DFT results

crystal, symmetry, case, method, remark, result
ZrWO5, I4mm, at 2.5 GPa, LDA, doubtful, harmonic mean of the directional hole effective masses 1.543 m_0
La2NiIn5Ga5, I-4m2, -, SevenNet-0 (machine-learned potential), -, volume 23.8 Å^3/atom